Computed values

| formula | system | functional | remark | isotropic ¹⁴N hyperfine coupling a [MHz] | axial ¹⁴N hyperfine coupling b (A∥ = a + 2b) [MHz] | quadrupole coupling eQVzz/h of ¹⁴N [MHz] | net spin on the atom (in its Voronoi cell) [electrons] |
|---|---|---|---|---|---|---|---|
| w-AlN | O–Ga defect pair (O_N–Ga_Al), charge 0, spin 1/2, about Cs symmetry, nucleus: N with 3 Al at 1.87 to 1.89 Å and 1 Ga at 1.96 Å, 1.96 Å from the atom with the most spin, mean of 2 alike | DD-PBE0 on HSE06 geometries | this charge is never the stable one | 24.0 | 2.45 | 1.08 | 0.055 |